DFT results

crystal	system	theory	remark	result
adsorbate-free Si(001)-(2×1)	reaction SiH4(g) → SiH3* + H* (dissociative adsorption) at neighbouring atoms of two dimers in one row (bare Ge and bare Ge), 2.36 nm² cell	transition-state theory on rev-vdW-DF2//r2SCAN+rVV10	r2SCAN+rVV10 missed its lab check on barriers; a state with two lone dangling bonds may have a lower, spin-polarized form	log10 of the rate constant of crossing the barrier in s⁻¹ (from the adsorbed state, 800 °C) 9.5
bare GaN(10-10)	reaction Al (adatom) + Ga (top layer) → Al (top layer) + Ga (adatom) (an adatom's exchange into the top layer), 1.32 nm² cell	transition-state theory on HSE06-D3(BJ)//r2SCAN+rVV10	not checked against measurements	log10 of the rate constant of crossing the barrier in s⁻¹ (700 °C) 6.6; log10 of the rate constant of crossing the barrier in s⁻¹ (900 °C) 7.6; log10 of the rate constant of crossing the barrier in s⁻¹ (1100 °C) 8.4